First-principles data

r2SCAN gives the (101) surface plane of AgCr2F7 in Imma an adsorption energy of CO by the try's functional of -1.22 eV and a length of the adsorbed CO's bond of 1.134 Å.